Q: What does RPBE give for diffusion of Ir-site Ag via Ir vacancies in fcc Ir (space group No. 225) (path: the lowest for long-range travel) (remark: the same calculation in PBEsol missed its lab check)?
A: The activation volume for migration (positive when the barrier increases with pressure) is 3.6 Å³, the rate of change of the diffusion barrier with equibiaxial tensile strain in the (111) plane, lowest value over orientations is -152 meV/%, the rate of change of the diffusion barrier with equibiaxial tensile strain in the (111) plane, highest value over orientations is -70 meV/%, the lowest (signed) strain coefficient of the migration energy among orientations, under uniaxial tension along [100] is -178 meV/% and the largest (most positive) strain coefficient of the migration energy among orientations, under uniaxial tension along [100] is 55 meV/%.

Q: What does RPBE//r2SCAN+rVV10 give for the reaction SiH4(g) → SiH3* + H* (dissociative adsorption) at two neighbouring rebonded atoms at a step's foot (bare Si and bare Si) on clean vicinal Si(001)-2×1 with rebonded SB steps (4.73 nm² supercell) (remark: not checked against measurements; the steps were kept buckled, though a level form with spins is lower in some methods)?
A: The reactant adsorption energy (negative if bound) is 0.03 eV.